Calculations on Ag$_{2}$V$_{3}$S$_{6}$Te (space group P$\bar{6}$2m, #189) with DFT-PBEsol yield a density of states within about 0.4 eV of the Fermi level of 0.432 states/eV per atom.
Calculations on CsHfF$_{3}$ (space group Pm$\bar{3}$m, #221) with DFT-PBEsol yield a density of states within about 0.4 eV of the Fermi level of 0.813 states/eV per atom, an elastic constant C11 of 129.5 GPa, an elastic constant C12 of 42.99 GPa and an elastic constant C44 of -14.43 GPa.
Calculations on InCu$_{3}$O$_{2}$ (space group Cmme, #67) with DFT-PBE yield a density of states within about 0.4 eV of the Fermi level of 0.221 states/eV per atom.
Calculations on Si2CGe (space group P3m1) (+0.5% biaxial strain in the (0001) plane) with DFT (LDA) yield a density of states within about 0.4 eV of the Fermi level of 0.178 states/eV per atom.
With DFT-PBE, we obtain for TaNbN$_{2}$ (space group Cm, #8) ((010)-plane biaxial strain: -3%, cell clamped out of plane) a density of states within about 0.4 eV of the Fermi level of 0.478 states/eV per atom.
Calculations on BiSbPI (space group P3m1) with PBE+D3(BJ) yield a density of states within about 0.4 eV of the Fermi level of 0.397 states/eV per atom.
Calculations on ZrTaCu$_{2}$ (space group P4mm, #99) ((001)-plane biaxial strain: +3%, cell clamped out of plane) with DFT-PBEsol yield a density of states within about 0.4 eV of the Fermi level of 0.954 states/eV per atom, an energy relative to the unstrained cell of 26.24 meV/atom and a mean in-plane stress, positive in tension of 8.456 GPa.
Calculations on Mn3Ni6InGa2 (space group P-3m1) (+2.4% biaxial strain in the (0001) plane, other dimensions held) with DFT-PBEsol yield a density of states within about 0.4 eV of the Fermi level of 0.701 states/eV per atom, a spin polarisation near the Fermi level of -28.04 % and a largest spin moment on one atom of 3.525 μB.
With PW91, we obtain for Li (space group Im$\bar{3}$m, #229) (I$\bar{4}$3d symmetry prior to optimization) a density of states within about 0.4 eV of the Fermi level of 0.476 states/eV per atom and an energy relative to the bcc structure of 0.10 meV/atom.
Calculations on B$_{6}$N$_{5}$P (space group Cm, #8) (biaxial ε$_{∥}$ = -0.8%, (001) plane) with DFT (LDA) yield a density of states within about 0.4 eV of the Fermi level of 0.110 states/eV per atom.
With DFT-PBEsol, we obtain for Ti$_{4}$TaNb$_{2}$Al$_{9}$ (space group Pmmm, #47) a density of states within about 0.4 eV of the Fermi level of 0.598 states/eV per atom.
Calculations on Co$_{2}$Al$_{9}$ (space group P2$_{1}$/c, #14) (at the lattice parameters of Ir$_{2}$Al$_{9}$) with r2SCAN+rVV10 yield a density of states within about 0.4 eV of the Fermi level of 0.273 states/eV per atom.
Calculations on MoIrSiGe (space group Pmm2) with DFT (LDA) yield a density of states within about 0.4 eV of the Fermi level of 0.546 states/eV per atom.
With rVV10, we obtain for WMoN$_{2}$ (space group P3m1, #156) (biaxial ε$_{∥}$ = +2%, (0001) plane) a density of states within about 0.4 eV of the Fermi level of 0.391 states/eV per atom.
Calculations on Al$_{3}$B$_{5}$As$_{8}$ (space group Pm, #6) with vdW-DF-cx yield a density of states within about 0.4 eV of the Fermi level of 0.201 states/eV per atom.
Calculations on Ba$_{2}$YTi$_{3}$O$_{8}$ (space group P4/mmm, #123) ([001]–[100] shear strain: +1.5%) with DFT-PBE yield a density of states within about 0.4 eV of the Fermi level of 0.320 states/eV per atom, an energy relative to the unstrained cell of 0.698 meV/atom and a shear stress of 1.140 GPa.